a Si dangling bond (backed by three Si) with added H near the interface of SiO2 on Si(001) (0.8 Å into the Si from interface 2) was studied in r2SCAN meta-GGA (remark: one site in one model; a lower structure may be missing; the same calculation in HSE06 missed its lab check), where its energy released on trapping interstitial hydrogen from 7.1 Å inside the silicon (positive if bound, Fermi energy at the silicon valence band top) equals 2.14 eV, its E_bind w.r.t. interstitial H lying 7.1 Å into the Si (mid-gap Fermi energy in Si, positive for exothermic binding) equals 2.51 eV and its binding energy E_b vs. H_i located 7.1 Å into the Si (E_F at the Si CBM, positive = bound) equals 2.35 eV.